Within rev-vdW-DF2, the NbF₅* + Si* -> NbF₄* + SiF* step on the Si-terminated NbSi₂(101̄2) slab (remark: this method puts whole depositions too far uphill) is found to have a ΔE of reaction with adsorbates at infinite separation of -1.01 eV. the reaction of adsorbed Zn(C₂H₅)₂ with adsorbed MoO₂F₂ to form adsorbed Zn(C₂H₅)₂F and MoO₂F on Mo(110) was studied in rev-vdW-DF2 (remark: this method puts whole depositions too far uphill; a bond is so stretched that an adsorbate may be little more than its pieces), where its ΔE of reaction with adsorbates at infinite separation equals -0.05 eV. The reaction Si-OH + H2 → Si-H + H2O of one molecule with one Si-OH bond in amorphous SiO₂ containing one OH for every six silicon atoms (simulated as Si₃₆O₇₅H₆) (at one 1.62 Å bond picked for a low transition state, with the attacked Si bonded to 4 O, and the leaving O to 1 H and 1 Si at an angle of 114° to the bond) was studied in r²SCAN+rVV10 (remark: this method missed its lab check on reaction energies; the glass is a bond-switching model), where its ΔEr (free gas + empty glass → reacted glass + free gaseous byproduct, < 0 if favorable) equals 1.23 eV. the reaction Ru(acac)* + O* → Ru(CH3C(O)CHC(CH2)O)* + OH* on Ru(0001) (acac: acetylacetonate) was studied in RPBE//rev-vdW-DF2 (remark: this method puts whole depositions too far uphill), where its ΔE of reaction with adsorbates at infinite separation equals 0.78 eV. Within HSE06-D3(BJ)//r²SCAN+rVV10, the reaction SiH3Cl → SiH3* + Cl* (opening one of the surface's Si-Si bonds) on Si(100)-(2×1), with one Cl on each dimer atom (1.18 nm² cell) (remark: not checked against measurements) is found to have a final-state energy with products adsorbed, relative to reactants at infinite separation of 1.47 eV. The reaction PhPO3H2 → C6H6O3P* + H* (by O-H scission, opening one of the surface's Si-O bonds; PhPO3H2 = phenylphosphonic acid) on methylated amorphous SiO2 (a model of SiOCH), with 2.8 Si-CH3 and 1.4 OH per nm² (1.45 nm² cell) was studied in optB88-vdW//r²SCAN+rVV10 (remark: not checked against measurements; one patch of a glass that a learned potential made; the slab may have a lower form), where its final-state energy with products adsorbed, relative to reactants at infinite separation equals -0.76 eV. Within r²SCAN+rVV10//rev-vdW-DF2, the reaction Al(dmap)I* → AlI* + dmap* on Al-terminated θ-CuAl2(001) (dmap: 1-dimethylamino-2-propoxide) (remark: this method puts whole depositions too far uphill) is found to have a ΔE of reaction with adsorbates at infinite separation of 0.24 eV. the reaction CH3NC(CH3)O* + O* → CH3C(O)NCH2* + OH* on Rh(111) was studied in rev-vdW-DF2 (remark: not checked against measurements), where its ΔE of reaction with adsorbates at infinite separation equals 0.10 eV. Within HSE06-D3(BJ)//r²SCAN+rVV10, the reaction [C5H7O2]* + MoCp2H2 → H* + [C5H7O2]MoH(C5H5)2 (MoCp2H2 = bis(cyclopentadienyl)dihydridomolybdenum) at a full inhibitor layer of acetylacetone (enol) (bound by Hacac + NH2* → C5H7O2* + NH3; 3.4 per nm²), less one molecule per cell, on amorphous Si₃N₄ film surface with NH₂ and NH site densities of 4.3 and 4.3 nm⁻², respectively (1.16 nm² cell) (remark: not checked against measurements; its edge-sharing tetrahedra may be unusually reactive; one patch of a glass that a learned potential made; the separated products may be too high; the slab has a lower form) is found to have a ΔE, separated reactants → separated products of 1.64 eV. Within rev-vdW-DF2, H loss from SiH₃CH₃* to give SiH₂CH₃* and H* on Si-terminated C49-TiSi₂(021) (a axis shortest, b axis longest) (remark: not checked against measurements) is found to have a ΔE of reaction with adsorbates at infinite separation of -1.14 eV. Within HSE06-D3(BJ)//r²SCAN+rVV10, the reaction SiH2Cl* → SiH* + HCl(g) (elimination from an adsorbed fragment; the group's Cl leaves with one of its own H atoms) at the two atoms of one dimer (Ge-SiH2Cl and Ge-H) on H-terminated Si(001)-(2×1) except at the reaction site (2.36 nm² cell) (remark: not checked against measurements) is found to have a reaction energy to the separated products of 2.74 eV, a reaction energy to the adsorbed products, before desorption of 2.45 eV and a desorption energy of the volatile product of 0.28 eV. Within optB88-vdW//rev-vdW-DF2, the reaction Mo(NH)Br4* → Mo(NH)Br3* + Br* on Mo/N-terminated β-Mo2N(001) (remark: this method puts whole depositions too far uphill; the program warned about an electronic state) is found to have a ΔE of reaction with adsorbates at infinite separation of -0.89 eV. the surface reaction SiH₂Cl₂(a) → SiH₂Cl(a) + Cl(a) on the Si termination of CoSi₂(111) in the presence of 16.1 preadsorbed Si atoms per nm² (1.12 nm² cell) was studied in RPBE//rev-vdW-DF2 (remark: not checked against measurements), where its ΔE of reaction with adsorbates at infinite separation equals -0.67 eV. Within RPBE//rev-vdW-DF2, the reaction SiFCH3* → SiCH3* + F* on Si-terminated IrSi(011) (axes b < a < c) (remark: not checked against measurements) is found to have a ΔE of reaction with adsorbates at infinite separation of -0.14 eV. The reaction Si-Si + HF → Si-F + H-Si of one molecule with one Si-Si bond in amorphous Si₄₄O₆₆ (SiOₓ, x = 1.5) (at one 2.32 Å bond picked as typical, with the attacked Si bonded to 3 O and 1 Si, and the leaving Si to 2 O and 2 Si at angles of 97°, 109° and 130° to the bond) was studied in rev-vdW-DF2 on r²SCAN+rVV10 geometries (remark: the same calculation in r2SCAN+rVV10 missed its lab check on reaction energies; the glass is a bond-switching model), where its product-state energy with the free molecule plus empty glass as the zero of energy (negative = more stable) equals -0.42 eV. the loss of one O atom from adsorbed WOCl to the W(110) surface, leaving WCl* and O* was studied in r²SCAN+rVV10//rev-vdW-DF2 (remark: this method puts whole depositions too far uphill), where its ΔE of reaction with adsorbates at infinite separation equals -0.08 eV.